crystal; space group; system; method; remark; result
FePd3Cu; No. 63; (100) surface, 5.8 Å film; HISS; -; "density of states N(E) averaged over approximately EF ± 0.2 eV 0.204 states/eV per atom; spin polarisation in the vicinity of the Fermi level -14.52 %; maximum spin magnetic moment on a single atom 3.640 μ_B"
SrPtAuAl5; Imm2; (100) surface, 10.3 Å film; r2SCAN; -; density of states N(E) averaged over approximately EF ± 0.2 eV 0.381 states/eV per atom
CaY3; No. 187; (11-20) surface, 3.6 Å film; HSE06; doubtful: the cells may differ in a second way, such as a distortion that only some of them made, so their differences needn't come from the stated change; density of states N(E) averaged over approximately EF ± 0.2 eV 1.602 states/eV per atom
Zr3Ni; No. 63; (110) surface, 12.3 Å film; r2SCAN; -; density of states N(E) averaged over approximately EF ± 0.2 eV 0.922 states/eV per atom
WRu5; P-62m; (10-10) surface, 4.1 Å film; HSE06; -; density of states N(E) averaged over approximately EF ± 0.2 eV 0.702 states/eV per atom
BaCu2Al; Pmmn; -; vdW-DF2; -; density of states N(E) averaged over approximately EF ± 0.2 eV 0.633 states/eV per atom
ordered Sn0.25Ge0.75; No. 44; (010) surface, 20.5 Å film, hydrogen-capped; PBEsol; -; density of states N(E) averaged over approximately EF ± 0.2 eV 0.040 states/eV per atom
half-Heusler HfRuSb; -; (110) surface, 17.7 Å film; r2SCAN+SOC; -; density of states N(E) averaged over approximately EF ± 0.2 eV 0.991 states/eV per atom
TaMo3C2N2; No. 187; (11-20) surface, 5.8 Å film; r2SCAN; -; density of states N(E) averaged over approximately EF ± 0.2 eV 0.608 states/eV per atom
TiNbSb; No. 129; -; LDA; -; density of states N(E) averaged over approximately EF ± 0.2 eV 0.618 states/eV per atom
HfVS2Se2; No. 6; -; vdW-DF2; -; "density of states N(E) averaged over approximately EF ± 0.2 eV 0.434 states/eV per atom; spin polarisation in the vicinity of the Fermi level 82.70 %; maximum spin magnetic moment on a single atom 1.149 μ_B"
Y6AlTe2; No. 189; (10-10) surface, 14.2 Å film; r2SCAN; -; density of states N(E) averaged over approximately EF ± 0.2 eV 1.065 states/eV per atom
RuFeAl2; No. 225; (110) surface, 8.3 Å film; r2SCAN; -; "density of states N(E) averaged over approximately EF ± 0.2 eV 0.471 states/eV per atom; spin polarisation in the vicinity of the Fermi level -27.12 %; maximum spin magnetic moment on a single atom 2.857 μ_B"
HfTe; No. 187; (11-20) surface, 11.1 Å film; TM; -; density of states N(E) averaged over approximately EF ± 0.2 eV 0.453 states/eV per atom
1T-TiSSe; P3m1; -; rev-vdW-DF2; doubtful: the k-mesh, or the interpolation on it, may be too coarse; density of states N(E) averaged over approximately EF ± 0.2 eV 0.270 states/eV per atom
MnCoSn4; No. 97; (100) surface, 9.6 Å film; HSE06; -; "density of states N(E) averaged over approximately EF ± 0.2 eV 0.373 states/eV per atom; spin polarisation in the vicinity of the Fermi level -14.93 %; maximum spin magnetic moment on a single atom 4.100 μ_B"